crystal  system  theory  force pulling the AlBr back (at 23.44 fs) [eV/Å]  force pulling the AlBr back (at 50.71 fs) [eV/Å]  force pulling the AlBr back (at 77.98 fs) [eV/Å]  force pulling the AlBr back (at 116.94 fs) [eV/Å]  force pulling the AlBr back (at 159.8 fs) [eV/Å]  force pulling the AlBr back (at 210.44 fs) [eV/Å]
initially clean Al(110) surface with Br at a coverage of 4.4 × 10¹⁴ cm⁻²  recoil ejection of AlBr from the surface, recoil of 2.917 eV along the outward normal given to the entire AlBr group with the ligands it shares with neighbours, 7 Al–Al and 1 Br–Al surface bonds, Al 2.40 Å beneath the top atom, cell area 0.90 nm², 0 K, one trajectory  r2SCAN molecular dynamics  1.32  1.14  0.87  0.72  0.48  0.34